DFT results

Formula, Symmetry, Case, Method, Remark, Surface energy [J/m²]
Y2Mo3Si4, P21/c, (110) surface, r2SCAN, -, 1.97
Bi2TeS2, R3m, (0001) surface, r2SCAN+D4, -, 0.16
chalcopyrite BeGeAs₂(1 1 1) surface, -, -, r2SCAN+rVV10, may be polar, 1.19
SrAu₂Al₂(1 0 4) surface, #139, -, r2SCAN, -, 1.00
PrRh₂Si₂(0 0 1) surface, #139, -, r2SCAN, -, 1.48
β-dimolybdenum nitride(1 0 5) surface, -, -, r2SCAN, -, 2.42
Zr₆Cu₁₆Al₇(1 0 0) surface, #225, -, r2SCAN, -, 1.93
Ti₂GaGe₃(1 1 1) surface, #21, -, r2SCAN, -, 1.30
La3AlGe, Pmc21, (010) surface, r2SCAN, perhaps lowered by a distortion, 0.96
LiPd4Zn8, I4/mmm, (111) surface, r2SCAN, -, 1.16
TiIrGe(1 1 2) surface, #62, -, r2SCAN, -, 1.67
KBiF₄(1 0 0) surface, #123, -, r2SCAN, -, 0.32
TiW4, C2/m, (11-1) surface, r2SCAN, -, 3.57
MgZn₄Se₅(101̄1) surface, #156, -, r2SCAN, -, 0.49
Ti6Ge2C, P-3m1, (01-14) surface, r2SCAN, -, 1.85
Hf2GaC, P63/mmc, (20-21) surface, r2SCAN, -, 2.09